DFT results

Formula  Symmetry  Case  Functional  Remark  Result
SnS2  I41/amd, tetragonal  Ta substitutional on Sn (Ta(Sn)), 1 in every 8 substituted  WC  doubtful: it includes the strain energy of another functional's geometry  substitution energy -1.31 eV
MnBa3Ge2O8  P-3m1, trigonal  neutral Ba monovacancy (V(Ba)) (23-fold site), 28-atom host supercell, chemical potentials taken from the elemental phases  LDA  doubtful: it includes the strain energy of another functional's geometry  defect formation enthalpy ΔHf 6.31 eV